DFT results

formula, symmetry, method, result
Sr2MgAg4Ge3, P-4m2, r2SCAN, states at the Fermi level per eV per atom of its element (Sr 4d) 0.56; states at the Fermi level per eV per atom of its element (Ag 4d) 0.088; states at the Fermi level per eV per atom of its element (Ge 4s) 0.031; states at the Fermi level per eV per atom of its element (Ge 4p) 0.66
Rh2AuSn2, P4/mbm, r2SCAN, states at the Fermi level per eV per atom of its element (Rh 4d) 0.75; states at the Fermi level per eV per atom of its element (Au 5d) 0.077; states at the Fermi level per eV per atom of its element (Sn 5s) 0.039; states at the Fermi level per eV per atom of its element (Sn 5p) 0.26
rhombohedral Nb₂V₃Mo₂, R3̄m, r2SCAN, states at the Fermi level per eV per atom of its element (Nb 4d) 0.60; states at the Fermi level per eV per atom of its element (V 3d) 1.09; states at the Fermi level per eV per atom of its element (Mo 4d) 0.48
CrMn3Co4, I4/mmm, r2SCAN, states at the Fermi level per eV per atom of its element (Cr 3d) 1.00; states at the Fermi level per eV per atom of its element (Mn 3d) 0.21; states at the Fermi level per eV per atom of its element (Co 3d) 0.38
cubic ScPtBi, F4̄3m, r2SCAN, states at the Fermi level per eV per atom of its element (Sc 3d) 0.017; states at the Fermi level per eV per atom of its element (Pt 5d) 0.00; states at the Fermi level per eV per atom of its element (Bi 6s) 0.00; states at the Fermi level per eV per atom of its element (Bi 6p) 0.003
Ba6IrCu, R-3, r2SCAN, states at the Fermi level per eV per atom of its element (Ba 5d) 0.75; states at the Fermi level per eV per atom of its element (Ir 5d) 0.12; states at the Fermi level per eV per atom of its element (Cu 3d) 0.027
orthorhombic Ba₄AlSi₃, Pmm2, r2SCAN, states at the Fermi level per eV per atom of its element (Ba 5d) 0.36; states at the Fermi level per eV per atom of its element (Al 3p) 0.53; states at the Fermi level per eV per atom of its element (Si 3p) 0.094
ZrGe, Pnma, r2SCAN, states at the Fermi level per eV per atom of its element (Zr 4d) 0.28; states at the Fermi level per eV per atom of its element (Ge 4s) 0.005; states at the Fermi level per eV per atom of its element (Ge 4p) 0.048